Simulation summary

With RPBE, we obtain for Si-site Cl at the coincidence heterointerface of NiSi₂(111) (Si termination) with TaN(0001) (WC prototype, Ta termination) (one solute per 0.88 nm² of interface, lattice-matched at 7:12 surface cells with a 10.9° twist, mismatch strain of -1% and -1% taken up by TaN) (remark: not checked against measurements; an idealized interface, with no sites tried inside the TaN) a minimum segregation energy over all sites, relative to a substitutional site in bulk NiSi₂ (negative if bound) of -0.91 eV.